Computed values

When Tl3BO3 [P63/m] is calculated with r²SCAN, the effective hole mass mh* along the direction of largest mass is 1.39 m_e, the vertical energy spacing from the valence band edge to the next band below is 1.21 eV, the minimum interband spacing to the next-higher band over near-edge electron states is 0.18 eV and the minimum splitting between the top two valence bands near the VBM is 0.93 eV.
We ran the Bethe-Salpeter equation (on r2SCAN's bands, from G0W0's gap) on K3VS4 [I-43m] (gap: G0W0) and found that its computed energy of the lowest optically active exciton (with Eg from G0W0) is 2.26 eV.